{"formula": "Rh2BaGe2", "sg": "P2_1/c", "xc": "DFT (r2SCAN)", "Fermi-level density of states [per eV per atom]": 0.35}